Simulation summary

compound & space group & theory & remark & result \\
\hline
IrMoO4 & Cmmm & DFT (LDA) & not the ground state & density of states at the Fermi level 0.526 states/eV per atom; largest spin moment on one atom 0.000 μB \\
D03 TaW3 & - & PW91 & - & density of states at the Fermi level 0.430 states/eV per atom; mean Fermi velocity 7.150 10⁵ m/s \\